Formula, Symmetry, Case, Functional, Remark, Result, experiment
AlSiS, #166, under 2 GPa pressure, rev-vdW-DF2, without LO-TO splitting, highest optical phonon frequency at Γ 523 cm⁻¹, -
YCuSn, P63mc, on the lattice of ZrCuSn, r²SCAN, -, mean NN distance 2.703 Å; average Y-site bond length (14 nearest neighbors) 3.091 Å, -
Ga7PAs4Sb2, #160, -, PET-MAD-S 1.6 (machine-learned potential), -, E_form -0.36 eV per atom, -
zinc-blende cadmium sulfide, -, -, LDA, -, calculated electronic band gap 0.79 eV, "band gap 2.5 eV (cubic, 298 K)"
PtGe2 (platinum digermanide), #58, -, r²SCAN-L, -, E_form -0.28 eV per atom, -
LaPd2Ga3, #191, using the LaCu2Ga3 cell parameters, HSE06, -, calculated electronic band gap 0.00 eV, -
Cs2KRbCa4Sb4, I4mm, -, PET-OMat-S (machine-learned potential), -, V/N 42.5 Å³ per atom, -
ScAgO, P4/nmm, -, MACE-MPA-0 (machine-learned potential), -, V/N 16.1 Å³ per atom, -